Within HSE06+D3(BJ), Hf2Zr2Se5Te3 (Pm) is found to have a mean atomic volume of 25.6 Å³/atom. chromium nickel sulfide (CrNi3S4) (No. 215) was studied in optB88-vdW, where its electronic density of states near the Fermi level (within about 0.2 eV) equals 1.158 states/eV per atom. Mn2InGe (I4mm) was studied in PBEsol+DMFT, where its largest long-lived d-shell local moment in the paramagnetic state equals 3.403 μB and its maximum equal-time d-shell moment equals 3.588 μB. InAl4N4As (No. 160) was studied in HSE06 (remark: without LO-TO splitting), where its ω_max(Γ) equals 775 1/cm. Within r2SCAN, Hf2WPd intermetallic (No. 123) (uniaxial strain ∥ [110]: +3%) is found to have a lowest ω_opt(Γ) (< 0 if imaginary) of 83.67 1/cm. Within rVV10, Ni4BiP3Te4 (No. 156) is found to have a C33 of 56.17 GPa, a C44 of 8.05 GPa, a highest zone-center phonon frequency of the computed cell of 273.6 1/cm, an enthalpy of mixing ΔH_mix from the P3m1 end members NiPTe and NiBiTe of 3.419 meV per atom, a ν (Hill average) of 0.364 and a polycrystalline P-wave velocity of 3.074 km s⁻¹. Within PBEsol+SOC, Ti3Cd2 (R-3m) is found to have a net magnetic moment μ of 0.42 μB per atom. calcium dysprosium oxide (Ca2DyO3) (No. 164) was studied in PBEsol, where its calculated energy band gap equals 0.00 eV. Zr3S3Se2Te (No. 156) was studied in r²SCAN+rVV10, where its mean atomic volume equals 25.0 Å³/atom. 1T-niobium disulphide was studied in LDA, where its electronic density of states near the Fermi level (within about 0.4 eV) equals 0.528 states/eV per atom. Cs2H6GeO6 (No. 148) was studied in AM05, where its direction-averaged optical dielectric constant equals 2.819, its static refractive index n(0) averaged over directions equals 1.679 and its signed birefringence (nε − nω) equals 0.022. Within PBEsol, Pd7PtIn4 intermetallic (No. 2) is found to have a ΔHf of -0.51 eV per atom. Sc2IrAg intermetallic (No. 123) was studied in HSE06, where its ΔHf equals -0.72 eV per atom. Within TASK, BaCdOPo (No. 186) (biaxially strained by +2.25% in the (10-10) plane, cell otherwise fixed) is found to have a calculated direct gap Eg,dir of 1.952 eV. ordered Sn0.4Ge0.6S0.4Te0.6 (No. 8) (+1% strain along [100], no Poisson relaxation) was studied in HSE06, where its lowest ω_opt(Γ) (< 0 if imaginary) equals 35.47 1/cm. Ta8Ag intermetallic (No. 139) was studied in r2SCAN, where its crystallographic density Dx equals 15.99 g/cc, its average nearest-neighbor distance equals 2.835 Å, its lattice parameter a equals 9.696 Å, its cell length c equals 3.437 Å and its average distance from the Ag site to its 14 nearest neighbors equals 3.062 Å.